{"formula": "beta-cristobalite silicon(IV) oxide", "sg": "I-42d, tetragonal", "xc": "PET-MAD-S 1.6 (machine-learned potential)", "energy relative to the rutile structure [meV/atom]": -139.3}